DFT results

tetragonal Sr2HfZrO6 in P4mm | DFT-r2SCAN | density 6.381 g/cm³ | average nearest-neighbor distance 2.205 Å | a-axis lattice constant 5.836 Å | c-axis length 4.133 Å | Sr-site bond length averaged over the 4 nearest neighbours 2.834 Å
InAlAsSb in Pmm2 | DFT-PBE | a-axis lattice constant 4.349 Å | length of lattice vector b 4.399 Å | c-axis length 6.202 Å | density 4.737 g/cm³ | average nearest-neighbor distance 2.617 Å
monoclinic In5GaSb6 in C2/m, pressure: 2 GPa | DFT-r2SCAN | a-axis lattice constant 13.18 Å | length of lattice vector b 6.002 Å | c-axis length 8.533 Å | density 7.148 g/cm³ | average nearest-neighbor distance 2.931 Å | d_min(Sb–first shell) 2.851 Å
rhombohedral LaAl2BO6 in R32 | DFT-PBE | V/N 10.3 Å³/atom